With transition-state theory on r2SCAN+rVV10 (no better than guessing on published processes), we obtain for the initial uptake of RuO4 after the inhibitor trimethoxy(phenyl)silane (100 Pa; a full layer wherever it stays) on clean TiN(100) vs. amorphous Si3N4 (4.3 NH2/nm², 4.3 NH/nm²) (precursor at 10 Pa) (remark: this method missed its lab check on sticking probabilities; first steps on ideal surfaces, not a film's selectivity; one patch of a glass that a learned potential made; the limits are for a further step that takes 1 s or no time; the slab has a lower form; this approach missed its lab check on selectivity; uptake on TiN(100) may be too high) a lower limit of log10 of the uptake rate on TiN(100) over that on Si3N4 (150 °C) of 7.5, a lower limit of log10 of the uptake rate on TiN(100) over that on Si3N4 (250 °C) of 6.9, a lower limit of log10 of the uptake rate on TiN(100) over that on Si3N4 (350 °C) of 6.4, a upper limit of log10 of the uptake rate on TiN(100) over that on Si3N4 (150 °C) of 10.4, a upper limit of log10 of the uptake rate on TiN(100) over that on Si3N4 (250 °C) of 9.2 and a upper limit of log10 of the uptake rate on TiN(100) over that on Si3N4 (350 °C) of 8.4.